Formula	Method	Remark	Hopping rate per path along the step edge, at its foot, at 25 °C [s⁻¹]	Hopping rate per path along the step edge, at its foot, at 100 °C [s⁻¹]	Hopping rate per path along the step edge, at its foot, at 250 °C [s⁻¹]	Hopping rate per path along the step edge, at its foot, at 400 °C [s⁻¹]
one adsorbed iridium atom at a step with a triangular microfacet (B type) on the (111) surface of copper	transition-state theory on r2SCAN+rVV10	this method missed its lab check on barriers; the adatom is metastable, as it's lower once it enters or rearranges the surface	1700	110000	1.3e+07	1.9e+08